Computed values

formula	case	method	remark	result
C-type Sc₂O₃	point defect Kᵢ	r2SCAN with HSE06 band edges	the carriers may be the host's own; a lower state may be missing; a further charge may be stable	highest stable charge 1 e; lowest stable charge 0.00 e
the reaction H2O2* → 2 OH* on Rh(111) precovered with 1.3 hfac per nm²	1.57 nm² cell, hfac: hexafluoroacetylacetonate	harmonic transition-state theory on RPBE//rev-vdW-DF2	any barrier to entering the layer is left out; the saddle is mainly another motion than the bond's breaking	log10 of the reaction probability per collision from the gas (300 °C, if the layer doesn't block it) -2.8